Calculated properties

Compound, Space group, Case, Theory, Remark, Result
α-aluminium oxide, R-3c, "complex of carbon substituting for aluminum and lanthanum substituting for aluminum (CAl–LaAl), lowest-energy configuration for each charge state", DD-r2SCAN, not checked against measurements, relaxation volume in charge state +2 with the Fermi level at the valence band maximum 19.0 Å³; defect relaxation volume in charge state +2 at E_F = E_CBM 35.1 Å³
molybdenum mononitride (MoN), Pnma, "V_N–O complex, O with 6 Mo and 3 N neighbors", r2SCAN, "rough, from a coarse k-mesh", relaxation volume ΔV_rel 2.0 Å³
wurtzite zinc monoxide, -, "complex of silver substituting for zinc and nitrogen substituting for oxygen (AgZn–NO), lowest-energy configuration for each charge state", r2SCAN, not checked against measurements, "relaxation volume in charge state +2 with the Fermi level at the valence band maximum 22.4 Å³; defect relaxation volume in charge state +2 at E_F = E_CBM 25.7 Å³; dE_f/dε_∥ ((001) biaxial strain, tension positive, charge state +2, E_F = E_VBM) -278 meV/%; dE_f/dε for uniaxial stress ∥ [100] (ε > 0 in tension, q = +2, E_F = E_VBM, min. over orientations) -80 meV/%; max ∂E_form/∂ε for [100] uniaxial stress, tension positive, maximum taken over orientations, charge state q = +2, ε_F = VBM -60 meV/%"
beta-trisilicon tetranitride, -, "complex of carbon substituting for nitrogen and magnesium substituting for silicon (CN–MgSi), lowest-energy configuration for each charge state", HSE06, the pair may not be bound; not checked against measurements, relaxation volume in charge state -2 with the Fermi level at the valence band maximum 13.5 Å³; defect relaxation volume in charge state -2 at E_F = E_CBM 9.0 Å³